Simulation summary

compound & system & functional & remark & ¹⁷O quadrupole coupling constant (C_Q) [MHz] & EFG asymmetry parameter η \\
\hline
low-density amorphous InGaZnO$_{4}$ (5.53 g/cm³) & O atom (bonded to 1 In, 1 Ga and 1 Zn; to 2 In, 1 Ga and 1 Zn without the defect; 2.99 Å from the defect) at interstitial H (charge -1; as a hydroxyl; nearest metals Zn at 2.4 Å, Zn at 2.5 Å, Zn at 2.6 Å, In at 3.3 Å and Ga at 3.4 Å) & DFT (r2SCAN) & such values missed their lab check; a learned potential made the glass; it may ionize in a larger cell; metals trap two of the electrons, and in HSE06 such forms are almost never as stable as charge +1; includes a lasting rearrangement of the glass & 2.45 & 0.70 \\